crystal  space group  theory  ΔHf [eV atom⁻¹]
CuGeAsS  Pca2₁  r²SCAN  -0.24